Computed values

With ωB97M-V//ωB97X-D3(BJ), we obtain for gaseous BF3(NHMe2) (name: (dimethylamine)trifluoroboron) a change in the cation's energy on relaxing from the neutral's geometry (the cation is in loosely held pieces) of -2.77 eV.
Calculations on the third transition state in the aqueous cleavage of the Si-O bond of Si(OH)3-OH by NH2OH (by its O) (3 further explicit waters, etchant at 1 mol/L, associative path; at this point: Si-O breaks) with ωB97M-V/SMD//B3LYP-D4 yield a Si-O Wiberg bond order (bond to the leaving group) of 0.24, an intrinsic atomic orbital charge on the central Si of 1.89 e and an intrinsic atomic orbital charge on the leaving O of -0.73 e.